Simulation summary

neutral F atom interacting with a neutral Kr atom in vacuum, lowest-energy electronic solution found, head-on encounter, energy as E<sub>CM</sub>
functional: scalar-relativistic MP2
remark: not checked against measurements
r<sub>min</sub> at 1 eV: 1.872 Å
r<sub>min</sub> at 3 eV: 1.617 Å
r<sub>min</sub> at 10 eV: 1.346 Å
r<sub>min</sub> at 30 eV: 1.100 Å
r<sub>min</sub> at 100 eV: 0.861 Å
r<sub>min</sub> at 300 eV: 0.654 Å

neutral Rb atom interacting with a neutral Xe atom in vacuum, lowest-energy electronic solution found, head-on encounter, energy as E<sub>CM</sub>
functional: scalar-relativistic PBE0
remark: not checked against measurements
r<sub>min</sub> at 1 eV: 2.824 Å
r<sub>min</sub> at 3 eV: 2.463 Å
r<sub>min</sub> at 10 eV: 2.061 Å
r<sub>min</sub> at 30 eV: 1.685 Å
r<sub>min</sub> at 100 eV: 1.286 Å
r<sub>min</sub> at 300 eV: 0.969 Å

an isolated pair of neutral Rh and Hg atoms, lowest electronic state found, head-on collision, by centre-of-mass energy
functional: scalar-relativistic LDA
remark: not checked against measurements
r<sub>min</sub> at 1000 eV: 0.744 Å
r<sub>min</sub> at 3000 eV: 0.547 Å

an isolated pair of neutral Fe and Br atoms, lowest electronic state found, head-on collision, by centre-of-mass energy
functional: scalar-relativistic r2SCAN
remark: not checked against measurements
r<sub>min</sub> at 1 eV: 1.679 Å
r<sub>min</sub> at 3 eV: 1.611 Å
r<sub>min</sub> at 10 eV: 1.462 Å
r<sub>min</sub> at 30 eV: 1.262 Å
r<sub>min</sub> at 100 eV: 1.012 Å
r<sub>min</sub> at 300 eV: 0.794 Å

neutral Cl atom interacting with a neutral As atom in vacuum, lowest-energy electronic solution found, head-on encounter, energy as E<sub>CM</sub>
functional: scalar-relativistic r2SCAN
remark: not checked against measurements
r<sub>min</sub> at 1 eV: 1.659 Å
r<sub>min</sub> at 3 eV: 1.593 Å
r<sub>min</sub> at 10 eV: 1.452 Å
r<sub>min</sub> at 30 eV: 1.258 Å
r<sub>min</sub> at 100 eV: 0.990 Å
r<sub>min</sub> at 300 eV: 0.734 Å

neutral F atom interacting with a neutral Cr atom in vacuum, lowest-energy electronic solution found, head-on encounter, energy as E<sub>CM</sub>
functional: scalar-relativistic LDA
remark: not checked against measurements
r<sub>min</sub> at 1 eV: 1.282 Å
r<sub>min</sub> at 3 eV: 1.242 Å
r<sub>min</sub> at 10 eV: 1.142 Å
r<sub>min</sub> at 30 eV: 0.976 Å
r<sub>min</sub> at 100 eV: 0.747 Å
r<sub>min</sub> at 300 eV: 0.563 Å

neutral Tc atom interacting with a neutral Ag atom in vacuum, lowest-energy electronic solution found, head-on encounter, energy as E<sub>CM</sub>
functional: scalar-relativistic MP2
remark: not checked against measurements
r<sub>min</sub> at 1 eV: 2.045 Å
r<sub>min</sub> at 3 eV: 1.916 Å
r<sub>min</sub> at 100 eV: 1.157 Å
r<sub>min</sub> at 300 eV: 0.922 Å
r<sub>min</sub> at 1000 eV: 0.695 Å

an isolated pair of neutral Li and Co atoms, lowest electronic state found, head-on collision, by centre-of-mass energy
functional: scalar-relativistic CCSD(T)
remark: not checked against measurements
r<sub>min</sub> at 1 eV: 1.533 Å
r<sub>min</sub> at 3 eV: 1.331 Å
r<sub>min</sub> at 10 eV: 1.054 Å
r<sub>min</sub> at 30 eV: 0.829 Å
r<sub>min</sub> at 100 eV: 0.606 Å
r<sub>min</sub> at 300 eV: 0.4156 Å